DFT results

| crystal | symmetry | case | functional | remark | Re 4f core-level binding energy shift relative to substitutional Re on the Mo site in charge state +1 [eV] |
|---|---|---|---|---|---|
| 2H-MoS2 | No. 194 | nearest-neighbor Re_Mo–Cl_S pair, 2H polytype, at the measured lattice, charge 0, atom: Re with 5 S at 2.31 to 2.38 Å, part of the defect | PBEsol ΔSCF on r2SCAN geometries | such values missed their lab check, which had only other elements; the frozen core may make Re's shifts too large | -1.44 |